Simulation summary

crystal & case & functional & remark & ¹⁷O C_Q [MHz] & quadrupolar asymmetry parameter η$_{Q}$ \\
\hline
amorphous InGaZnO4 & O atom (neighbours Ga at 1.83 Å (which has 4 O), Zn at 1.93 Å (4 O), Zn at 1.98 Å (5 O); 3.64 Å from the defect) at an O vacancy holding one H (charge -1; as H on metal; the missing O was bonded to 1 In, 1 Ga and 1 Zn; nearest metals Ga at 1.4 Å, In at 1.7 Å, Zn at 2.2 Å, Zn at 3.3 Å and In at 3.5 Å) & LAK on r2SCAN geometries & such values missed their lab check; a learned potential made the glass; metals trap two of the electrons, and in HSE06 such forms are almost never as stable as charge +1 & 4.25 & 0.36 \\